First-principles data

Crystal & Method & Length of the reacting Mo–F bond in the first reactant [Å] & Mayer's bond order for the reacting molybdenum-fluorine bond in the first-listed reactant & Hirshfeld partial charge on the Mo atom of the first reactant [e] & R_H–O (reacting bond in reactant 2) [Å] & Second-reactant Mayer bond order for the H–O bond that undergoes reaction \\
\hline
gas-phase reaction MoO$_{2}$F$_{2}$ + CH$_{3}$CH(CH$_{3}$)OH → MoO$_{2}$(CH$_{3}$CH(CH$_{3}$)O)F + HF & ωB97X-D3(BJ) & 1.84 & 0.82 & 1.10 & 0.96 & 0.98 \\